Calculated properties

| compound | symmetry | system | theory | result |
|---|---|---|---|---|
| Er2Be2SiO7 | P-421m | (201) surface | DFT-r2SCAN | E_surf 1.52 J/m2 |
| MoFe2B4 | Immm | wavelength: 633, thickness: 10 | DFT-r2SCAN | minimum plasma frequency over polarization directions 2.80 eV; principal plasma energy ratio ħω_p,mid/ħω_p,max 0.89; reflectance at 633 nm 54 %; −ε1/ε2 at 633 nm 0.00; lightness L* 78; a* 0.00 |